GGA-PBE gives tetragonal Ba$_2$NbZrO$_6$ (barium niobium zirconium oxide) in #123 (applied [110]–[001] shear of +6.75%) a density of states within about 0.2 eV of the Fermi level of 0.233 states/eV per atom, an energy relative to the unstrained cell of 16.58 meV/atom and a shear stress of 5.388 GPa. GGA-PBEsol gives rhombohedral Co$_4$Al$_3$Si (cobalt aluminum silicide) in #146 (biaxially strained by +1.6% in the (0001) plane) a density of states within about 0.2 eV of the Fermi level of 0.852 states/eV per atom, a spin polarisation near the Fermi level of 0.44 % and a largest spin moment on one atom of 0.040 μB. rVV10 gives orthorhombic CoSnH$_3$ (cobalt tin hydride) in #63 (external pressure of 4 GPa) a density of states within about 0.2 eV of the Fermi level of 0.386 states/eV per atom. GGA-PBE gives RhPt in R-3m a density of states within about 0.2 eV of the Fermi level of 1.798 states/eV per atom and a mean Fermi velocity of 4.097 10⁵ m/s.